First-principles data

Ga3PAsSb (No. 156), using the In3PAsSb cell parameters
functional: PET-OMat-S (machine-learned potential)
lowest optical phonon at the zone centre (negative if imaginary): 48.21 cm⁻¹

hexagonal ZnTe (No. 186), at 2 GPa
functional: GGA-PBEsol
lowest optical phonon at the zone centre (negative if imaginary): 35.70 cm⁻¹
mean electronic relative permittivity: 8.750
long-wavelength refractive index (mean over directions): 2.958
lab value: ZnTe (F-43m) at ambient pressure: electronic permittivity 7.28 (300 K); ZnTe (cubic, F-43m) at ambient pressure: refractive index 2.719 (at 2000 nm)

ordered Hf0.25Zr0.75O2 (No. 25)
functional: GGA-PBE
lowest optical phonon at the zone centre (negative if imaginary): 57.13 cm⁻¹

PF4Cl (No. 129)
functional: PET-MAD-S 1.6 (machine-learned potential)
lowest optical phonon at the zone centre (negative if imaginary): 37.81 cm⁻¹

CdZnSSe (P3m1)
functional: PET-OMat-S (machine-learned potential)
lowest optical phonon at the zone centre (negative if imaginary): 47.98 cm⁻¹

ZrO2 (P42/nmc), -1.5% biaxial strain in the (001) plane
functional: GGA-PBEsol
lowest optical phonon at the zone centre (negative if imaginary): 145.1 cm⁻¹
mean electronic relative permittivity: 5.581
long-wavelength refractive index (mean over directions): 2.362
birefringence (extraordinary less ordinary index): -0.089
lab value: ZrO2 (tetragonal, P42/nmc): refractive index 2.05 (film, visible region, approximate); unstrained ZrO2 (phase not stated): size of the birefringence 0.07; unstrained ZrO2 (tetragonal, P42/nmc): electronic permittivity 4.9 (orientation average)

zinc-blende ZnS (F-43m), +0.75% biaxial strain in the (110) plane
functional: GGA-PBEsol
lowest optical phonon at the zone centre (negative if imaginary): 274.1 cm⁻¹
mean electronic relative permittivity: 6.070
long-wavelength refractive index (mean over directions): 2.464
lab value: unstrained ZnS (sphalerite, F-43m): refractive index 2.368 (visible); unstrained ZnS (zincblende, F-43m): electronic permittivity 5.07

ordered InSe0.5S0.5, two-dimensional (2D) nanosheet
functional: GGA-PBE
lowest optical phonon at the zone centre (negative if imaginary): 36.89 cm⁻¹

InBSbAs (No. 160)
functional: GGA-PBE
lowest optical phonon at the zone centre (negative if imaginary): 22.92 cm⁻¹

BaSrCuO3 (No. 44)
functional: SevenNet-l3i5 (machine-learned potential)
lowest optical phonon at the zone centre (negative if imaginary): 96.17 cm⁻¹

Ge3Si5 (Cmm2), at 4 GPa
functional: GFN1-xTB (tight binding)
lowest optical phonon at the zone centre (negative if imaginary): 58.56 cm⁻¹

CaMgHfGe2 (Cmmm)
functional: GGA-PBE
remark: doubtful
lowest optical phonon at the zone centre (negative if imaginary): 68.01 cm⁻¹

ordered Cd0.5Hg0.5S (No. 160)
functional: GGA-PBE
lowest optical phonon at the zone centre (negative if imaginary): 30.81 cm⁻¹

rock-salt LiCl (Fm-3m), +2% biaxial strain in the (110) plane, other dimensions held
functional: PET-OMAD-S (machine-learned potential)
lowest optical phonon at the zone centre (negative if imaginary): 159.4 cm⁻¹

Hg2AuBi (No. 216)
functional: PET-OMat-S (machine-learned potential)
lowest optical phonon at the zone centre (negative if imaginary): 32.83 cm⁻¹

α-NaS (P-62m)
functional: PET-OMAD-S (machine-learned potential)
lowest optical phonon at the zone centre (negative if imaginary): 56.83 cm⁻¹

Ni3S2 (No. 155), +3% (0001) biaxial strain, out-of-plane dimension fixed
functional: GGA-PBE
lowest optical phonon at the zone centre (negative if imaginary): 156.8 cm⁻¹

CuGaS2 (No. 166)
functional: DFT-LDA
lowest optical phonon at the zone centre (negative if imaginary): 122.8 cm⁻¹

hcp Co
functional: DFT-LDA
lowest optical phonon at the zone centre (negative if imaginary): 175.4 cm⁻¹

GeTiO4 (No. 65), using the GeSiO4 cell parameters
functional: GGA-PBE
lowest optical phonon at the zone centre (negative if imaginary): -102.6 cm⁻¹
mean electronic relative permittivity: 5.578
long-wavelength refractive index (mean over directions): 2.362

4H-Au (No. 194)
functional: GGA-PBEsol
lowest optical phonon at the zone centre (negative if imaginary): 28.79 cm⁻¹

cubic perovskite SrTiO3, -3% strain applied along the [111] axis
functional: DFT-LDA
lowest optical phonon at the zone centre (negative if imaginary): 68.26 cm⁻¹
mean electronic relative permittivity: 6.370
lab value: unstrained SrTiO3 (Pm-3m): electronic permittivity 6.2 (from n squared)

GaN
functional: GGA-PBE
lowest optical phonon at the zone centre (negative if imaginary): 137.5 cm⁻¹
mean electronic relative permittivity: 6.002
long-wavelength refractive index (mean over directions): 2.450
lab value: electronic permittivity 5.4 (wurtzite), refractive index 2.5 (298 K)

Li2ZrMoO4 (P-6m2)
functional: SevenNet-l3i5 (machine-learned potential)
lowest optical phonon at the zone centre (negative if imaginary): -34.27 cm⁻¹